DFT results

According to PET-OMAD-S (machine-learned potential), tetragonal Li2YLuPt2Ge2 in P-4m2 has an energy of mixing from LiLuPtGe and LiYPtGe in the F-43m structure of 0.184 meV/atom.